Simulation summary

| crystal | case | method | remark | result |
|---|---|---|---|---|
| polar orthorhombic (Pca21) Hf0.5Zr0.5O2 with Cr on 6.25% of the cation sites and compensating vacancies on 1.56% of the O sites | stress-free, single Hf15Zr15Cr2O63 special quasirandom structure, collective polarization reversal through the Pbcm intermediate with oxygen crossing the cation planes | r2SCAN | not checked against measurements | ferroelectric switching barrier 203.5 meV per formula unit; reaction energy of polarization switching, E_final − E_initial, without dopant rearrangement 27.9 meV per formula unit; spontaneous polarization Ps (half the switched charge along c) 75.3 μC/cm2 |
| polar orthorhombic (Pca21) Hf0.5Zr0.5O2 with Sc on 6.25% of the cation sites and compensating vacancies on 1.56% of the O sites | ε = -1% (biaxial), (001) film, Hf15Zr15Sc2O63 SQS supercell, uniform P reversal, spacer and polar layers trading places | HSE06 on r²SCAN+rVV10 geometries | not checked against measurements | ferroelectric switching barrier 52.1 meV per formula unit |
| polar orthorhombic (Pca21) ZrO2 with Ca on 3.12% of the cation sites and compensating vacancies on 1.56% of the O sites | (111) film at -1% biaxial strain, one quasi-random Zr31CaO63 cell, uniform polarization reversal with oxygen crossing the cation planes, through Pbcm | PBEsol | not checked against measurements | ferroelectric switching barrier 131.8 meV per formula unit; reaction energy of polarization switching, E_final − E_initial, without dopant rearrangement 0.2 meV per formula unit; spontaneous polarization Ps (half the switched charge along c) 64.3 μC/cm2 |
| wurtzite Ga0.75Sc0.25N containing 4.17 at.% lutetium relative to total cations | fully relaxed, one Ga34Sc12Lu2N48 SQS, uniform switching through the layered hexagonal (P6_3/mmc) structure | LDA | not checked against measurements | ferroelectric switching barrier 222.3 meV per formula unit; reaction energy of polarization switching, E_final − E_initial, without dopant rearrangement 3.6 meV per formula unit; spontaneous polarization Ps (half the switched charge along c) 120.4 μC/cm2 |